DFT results

When monoclinic Y3Al2InN6 (No. 12) is calculated with TM, the mean electron effective mass is 0.44 m_e. When monoclinic ordered Sn0.2Si0.7Ge0.1 (No. 8) is calculated with r2SCAN, the mean electron effective mass is 0.27 m_e. We ran r2SCAN on CdZnGeSe4 (I-4) and found that its mean electron effective mass is 0.16 m_e. When orthorhombic Ba2As2O7 (No. 74) is calculated with r2SCAN, the mean electron effective mass is 0.33 m_e. We ran LDA on SrPb3O4 (I4mm) (remark: doubtful: it relaxed to a cell whose proportions differ from the given one's by over 8%) and found that its mean electron effective mass is 0.41 m_e. We ran r2SCAN on KCdF2Br (P4/mmm) and found that its mean electron effective mass is 0.37 m_e. We ran rSCAN on monoclinic SrHfV2O8 (No. 12) and found that its mean electron effective mass is 1.19 m_e. When trigonal GeAlSbSe (No. 156) is calculated with r²SCAN+D3(BJ) (remark: doubtful), the mean electron effective mass is 0.39 m_e. When tetragonal Na2CdGeS4 (No. 121) is calculated with PBEsol, the mean electron effective mass is 0.49 m_e. When Ti2PtS4Se2 (C2/m) is calculated with r2SCAN (remark: doubtful), the mean electron effective mass is 0.88 m_e. When monoclinic LaNbSe4 (No. 13) is calculated with r2SCAN, the mean electron effective mass is 1.11 m_e. When hexagonal KBrI2 (No. 194) is calculated with r2SCAN, the mean electron effective mass is 0.68 m_e. We ran LDA on orthorhombic CuAlSTe (No. 24) and found that its mean electron effective mass is 0.19 m_e. We ran PBEsol on tetragonal LiCuAl2Te4 (No. 82) and found that its mean electron effective mass is 0.16 m_e. When trigonal TiGe2O6 (No. 162) is calculated with WC, the mean electron effective mass is 1.08 m_e. We ran PBEsol on trigonal Ca2SnTe3 (No. 164) and found that its mean electron effective mass is 0.41 m_e.